At the HISS level, oxygen-vacancy–hydrogen complex near the interface of an amorphous ZrO2 film on amorphous Al2O3 (0.1 Å into the amorphous Al2O3 from interface 1) (remark: one site in one model; the passivant doesn't stay bonded at the defect; includes a wider rearrangement of the stack; its depth differs with its charge; the same calculation in HSE06 missed its lab check) shows a (+3/+1) charge transition level above the VBM of amorphous ZrO2 of 3.92 eV.